Simulation summary

GeCrF₆ in R3̄ / GGA-PBEsol / density: 3.672 g/cm³ / mean distance to the nearest neighbour: 1.869 Å / lattice constant a: 5.282 Å / lattice constant c: 13.40 Å / mean distance from the Cr site to its 6 nearest neighbours: 2.022 Å
HfGeO4 in Cmmm / GGA-PBEsol (remark: without LO-TO splitting) / top optical phonon: 800 cm⁻¹